Formula  Symmetry  Case  Method  Nuclear quadrupole coupling constant (NQCC) of gallium-69 [MHz]  N↑ − N↓ in the atom's Voronoi cell [electrons]
wurtzite GaN  P63mc  Cd on Ga's site next to Mg on Ga's site, charge -1, spin 1/2, about Cs symmetry, nucleus: Ga with 4 N at 1.93 to 1.96 Å, 5.12 Å from the atom with the most spin, mean of 2 alike  PBEsol on HSE06 geometries  4.55  0.003